Compound	Space group	Case	Functional	Result
ordered HgS0.5Se0.5	Cm, monoclinic	biaxially strained by +2.4% in the (010) plane	PET-OMAD-S (machine-learned potential)	energy relative to the unstrained cell 6.953 meV/atom; mean in-plane stress, positive in tension 1.707 GPa
PbRu2SnO6	P4/mmm, tetragonal	-	SevenNet-l3i5 (machine-learned potential)	volume 13 Å³ per atom